crystal, space group, system, theory, remark, result
ordered Ba0.25Sr0.75InP, "I4mm, no. 107", -, HSE06, -, density of states N(E) averaged over approximately EF ± 0.4 eV 0.184 states/eV per atom; energy relative to the composition-weighted average of SrInP and BaInP in their P4/nmm forms 10.71 meV atom⁻¹
ordered VW0.5Mo0.5S4, "P-6m2, no. 187", "neutral W self-interstitial, 36-atom cell", r2SCAN+D3(BJ), -, density of states N(E) averaged over approximately EF ± 0.4 eV 0.256 states/eV per atom; degree of spin polarisation around EF -22.95 %; total spin moment per cell 2.881 μ_B; max. atomic spin moment ms 0.901 μ_B
Cu2HgSnS2Te2, "C2, no. 5", "Zn-for-Cu substitution, 1 in 8", LDA, -, density of states N(E) averaged over approximately EF ± 0.4 eV 0.224 states/eV per atom
Ta2V3W, "R-3m, no. 166", -, HSE12s, -, density of states N(E) averaged over approximately EF ± 0.4 eV 0.449 states/eV per atom
PtAl4Si, "P4/mmm, no. 123", "Ga-for-Si substitution, 1 in 4", LAK, -, density of states N(E) averaged over approximately EF ± 0.4 eV 0.250 states/eV per atom
Ag4Al3, "R3, no. 146", -, rev-vdW-DF2, -, density of states N(E) averaged over approximately EF ± 0.4 eV 0.307 states/eV per atom
TaPd6Bi, "P4/mmm, no. 123", "Pt-for-Pd substitution (next to 8 Pd and 4 Ta), 1 in 24", r2SCAN+SOC, -, density of states N(E) averaged over approximately EF ± 0.4 eV 0.493 states/eV per atom
Sr2RuRhO6, "R-3, no. 148", "Na-for-Sr substitution, 1 in 6", HSE06, -, density of states N(E) averaged over approximately EF ± 0.4 eV 0.128 states/eV per atom; degree of spin polarisation around EF -54.02 %; total spin moment per cell 10 μ_B; max. atomic spin moment ms 1.723 μ_B
La2MnPt3As4, P-4m2, -, r2SCAN, not the ground state, density of states N(E) averaged over approximately EF ± 0.4 eV 0.362 states/eV per atom; degree of spin polarisation around EF -19.15 %; max. atomic spin moment ms 3.873 μ_B
Co4IrPtPd2Si4, "I-42m, no. 121", -, PBEsol, -, density of states N(E) averaged over approximately EF ± 0.4 eV 0.818 states/eV per atom; energy relative to the composition-weighted average of Co2PtPdSi2 and Co2IrPdSi2 in their P-4m2 forms -0.617 meV atom⁻¹
MoPt6Pd, P4/mmm, "Ga substituting for Pt (next to 4 Pd and 8 Pt), 1 in 24", r2SCAN, -, density of states N(E) averaged over approximately EF ± 0.4 eV 0.861 states/eV per atom
MgWRh6, "P4/mmm, no. 123", "vanadium-for-W substitution, 1 in 4", r2SCAN, -, density of states N(E) averaged over approximately EF ± 0.4 eV 0.823 states/eV per atom